Calculated properties

| Formula | Symmetry | System | Method | Remark | Result |
|---|---|---|---|---|---|
| Ta3Ge2Si4 | C222 | - | SevenNet-l3i5 (machine-learned potential) | - | mean atomic volume 15.3 Å^3/atom |
| TaWSe4 | - | antimony replacing tantalum (Sb_Ta) in a sheet, 1/6 substitution | r²SCAN | doubtful: it includes the strain energy of another functional's geometry | substitution energy E_sub 3.67 eV |
| LaScCo2Te2 | P-4m2 | - | PBE | - | excess enthalpy over a mechanical mixture of F-43m ScCoTe and F-43m LaCoTe 63.48 meV/atom |
| rutile rhodium dioxide | - | (100) surface, film thickness 8.9 Å | PBE | - | mean density of states in a window of roughly ±0.2 eV centred on EF 0.880 states/eV per atom |